CH₂C(C)OH* → CHC(C)OH* + H* on Rh(211)
functional: rev-vdW-DF2
length of the breaking C-H bond in the transition state: 1.56 Å
imaginary frequency of the transition state (magnitude, rigid slab): 822 cm^-1
Q_ads^TS (Bader, net): -0.39 e
E_ZPE(TS) − E_ZPE(IS): -0.13 eV

hydrogen atom transfer from adsorbed 1,3-cyclohexadiene to the Mo(110) surface to leave the adsorbed CH₂CHCHCHCHCH ring, chd: 1,3-cyclohexadiene
functional: rev-vdW-DF2
length of the breaking C-H bond in the transition state: 1.52 Å
imaginary frequency of the transition state (magnitude, rigid slab): 928 cm^-1
Q_ads^TS (Bader, net): -1.18 e
E_ZPE(TS) − E_ZPE(IS): -0.13 eV

*CH₂C(C)NCHC + *O → *CHC(C)NCHC + *OH on Ni(111)
functional: rev-vdW-DF2
length of the breaking C-H bond in the transition state: 1.51 Å
forming H-O bond distance at the TS: 1.24 Å
imaginary frequency of the transition state (magnitude, rigid slab): 1598 cm^-1
Q_ads^TS (Bader, net): -1.73 e
E_ZPE(TS) − E_ZPE(IS): -0.15 eV

conversion of the ring species cyclo[CCHCHCHCHCH]* to cyclo[CCCHCHCHCH]* with release of H* onto Ru(101̄1)
functional: rev-vdW-DF2
length of the breaking C-H bond in the transition state: 1.63 Å
imaginary frequency of the transition state (magnitude, rigid slab): 858 cm^-1
Q_ads^TS (Bader, net): -0.76 e
E_ZPE(TS) − E_ZPE(IS): -0.13 eV